DFT results

crystal; space group; case; method; remark; computed band-gap energy [eV]
MgAu2Bi; P4/mmm, no. 123; -; HSE06; -; 0.0
SrMg2Y; P4/mmm; -; GGA-PBEsol; -; 0.0
Y3ScC2Se2(11-20) slab; P3m1, no. 156; 3.7 Å thin film; r2SCAN+D3(BJ)-ATM; -; 1.6
Cs2UBr6; Fm-3m; (111) surface, 19.1 Å film; r²SCAN; doubtful; 0.0
BaMg2O3; Immm; (100) surface, 3.5 Å film; HSE06; -; 3.5
Cr2Co(001) slab; I4/mmm, no. 139; 11.1 Å thin film; HSE12; -; 0.0
GaAlAsSb; Pmm2; (100) surface, 10.5 Å film; HSE06; -; 1.0
Rb2HOBr(010) slab; P21/m, no. 11; 4.4 Å thin film; HSE06; -; 4.5